Computed values

compound & case & functional & remark & result \\
\hline
La2Si2O7 (amorphous) & reaction La-O + NH3 → La-NH2 + H-O of one molecule with one La-O bond, site: 2.68 Å La–O bond (typical), attacked La CN 7 (O), leaving O with 1 Si and 3 La neighbours at 88°, 102° and 105° to the bond, transition state & r2SCAN+rVV10 & a learned potential made the glass; other bonds change too; a higher saddle may lie on the way & La···O separation of the attacked centre and the leaving atom 4.34 angstrom; distance between the attacked La and the N of the molecule 2.30 angstrom; d(N_molecule–H_transferred) 1.58 angstrom; distance between the leaving-group oxygen and the transferring hydrogen 1.06 angstrom \\
LaAlO3 (amorphous) & reaction La-O + HCl → La-Cl + H-O of one molecule with one La-O bond, lanthanum–oxygen bond of 2.7 Å taken as representative, attacked lanthanum with 7 O neighbours, leaving oxygen bonded to 2 Al and 2 La at 77°, 92° and 134° to the bond, in the product & r2SCAN+rVV10 & a learned potential made the glass; other bonds change too; the molecule falls apart with no barrier; the attacked bond doesn't fully break & La···O separation of the attacked centre and the leaving atom 2.63 angstrom; distance between the attacked La and the Cl of the molecule 2.98 angstrom; d(Cl_molecule–H_transferred) 2.88 angstrom; distance between the leaving-group oxygen and the transferring hydrogen 1.00 angstrom \\